DFT results

With DFT (r2SCAN), we obtain for Sc₉Co₃Ga₄ (#221) a formation energy per atom of -0.41 eV per atom. Calculations on Ga16Al15Ge2As31 (R3m) with r2SCANh yield a formation energy per atom of -0.52 eV per atom. Calculations on the (100) facet of BaZr₄N₆ (#13) with DFT (r2SCAN) yield a surface energy of 0.73 J m⁻². Calculations on MgCdGe₂N₄ (#4) with HSE06+D3 yield a calculated lowest direct bandgap of 3.27 eV, a calculated SOC-corrected band gap of 3.21 eV, a density ρ of 5.81 g/cm3 and a formation energy with respect to competing phases of 24 meV per atom. With DFT (r2SCAN), we obtain for the (201) facet of Ta₄FeSi (#124) a surface energy of 2.85 J m⁻². Calculations on 4H-BaMnO3 (P63/mmc) (ion: Cu, by: interstitial, directions: 1) with r2SCAN (on a learned potential's structures, which DFT didn't relax again where its forces were small, with any size correction from that potential's own relaxations) (remark: here with no correction for the supercell's size) yield a copper interstitial migration energy along the most favorable pathway of 2.70 eV. With DFT (r2SCAN), we obtain for SrScS₂ (#166) a V/N of 21.8 Å³ per atom. Calculations on MgBe2(PO4)2 (P-3) with PBE0 yield a formation energy per atom of -2.69 eV per atom. With DD-RSH-CAM with spin-orbit coupling, we obtain for Rb₁₂Zn₁₇GeS₂₄ (#5) a calculated band-gap energy of 3.66 eV. With DFT (r2SCAN), we obtain for Pd4GaAl4 (R-3m) a total magnetic moment per atom of 0.00 μB per atom. Calculations on the (100) facet of Hf₃Zr₃O₁₀Se₂ (#7) with r2SCAN+rVV10 yield a surface energy of 0.26 J m⁻². With r2SCAN+rVV10, we obtain for GdPd₁₅Se₃₁Cl (#1) a calculated band-gap energy of 0.13 eV. Calculations on CsTaW₃Te₂S₆ (#194) with r2SCAN+rVV10 yield a V/N of 25.7 Å³ per atom. With r2SCANh, we obtain for Y11Ga20CrO48 (C2) a formation energy per atom of -2.77 eV per atom. With DFT (r2SCAN), we obtain for the (10-2) facet of Ba₂Sr₃O(O₂)₄ (#12) a surface energy of 0.30 J m⁻². Calculations on a helium interstitial defect in M-diniobium pentoxide with DFT (r2SCAN) yield a binding energy of a single interstitial He atom of -0.06 eV, a relaxation volume of one He interstitial of 1.5 Å³ and a net cell magnetic moment change ΔM for one added He atom of 0.00 μB. Calculations on BaCu₂Te₂ (#62) with r2SCAN+rVV10 yield a formation energy per atom of -0.87 eV per atom. Calculations on SnSi₂P₃ (#83) with r2SCAN, with faces that a learned potential relaxed and DFT didn't yield an energy of formation of a 5 nm nanocrystal based on surface slabs optimised with an ML potential instead of DFT of 0.054 eV per atom. Calculations on ZnBeGe2N4 (Pmn21) with hybrid DFT (HSE06) yield a calculated band-gap energy of 3.85 eV. With DFT (r2SCAN), we obtain for Ni4Pt3 (R-3m) a density ρ of 14.94 g/cm3, a formation energy with respect to competing phases of 92 meV per atom, an E_coh of 5.12 eV per atom and a D(EF) of 0.81 per eV per atom. Calculations on AlSiNTe₂ (#156) with hybrid DFT (HSE06) yield a calculated lowest direct bandgap of 1.29 eV and a calculated SOC-corrected band gap of 0.79 eV. Calculations on CaY6ThC10 (P2/m) with DFT (r2SCAN) yield a formation energy per atom of -0.41 eV per atom. With a learned potential, on a structure that the potential relaxed and DFT didn't, we obtain for Na₂MgAl₁₀O₁₆F₂ (#156) a MLIP-relaxed volume (no DFT relaxation) of 11.29 Å³ per atom, a MLIP formation energy (MLIP-relaxed structure, no DFT relaxation) of -3.377 eV per atom and a ΔE_MLIP vs. competing phases (MLIP-relaxed, not DFT-relaxed) of 36 meV per atom. Calculations on Cs₂Ba₃W₃Re₂O₂₀ (#88) with DFT (r2SCAN) yield a density ρ of 5.81 g/cm3, a formation energy with respect to competing phases of 19 meV per atom and an E_coh of 5.97 eV per atom. With DFT (r2SCAN), we obtain for Sc₂HfC₃ (#71) a total magnetic moment per atom of 0.00 μB per atom. Calculations on Zr6Sn2C5 (P-3m1) with DFT (r2SCAN) yield a total magnetic moment per atom of 0.00 μB per atom. With DFT (r2SCAN), we obtain for Cs2Mg2(SO4)3 (P213) a G of 39 GPa and a Young's modulus of elasticity of 96 GPa. Calculations on W₂TeSe₃ (#194) with G0W0 with spin-orbit coupling yield a calculated band-gap energy of 1.26 eV. With hybrid DFT (HSE06), we obtain for Y2AsN (Pnma) a calculated band-gap energy of 0.63 eV. Calculations on Y₃O₃(OH)Se (#5) with G0W0@r2SCAN yield a calculated Eg^G₀W₀ of 3.95 eV. With DFT (r2SCAN), we obtain for a helium interstitial defect in Lu₂Re₃Al (#194) a net cell magnetic moment change ΔM for one added He atom of 0.00 μB. Calculations on Tl3CdCl5 (C2/m) with r2SCAN+rVV10 yield a formation energy per atom of -1.26 eV per atom.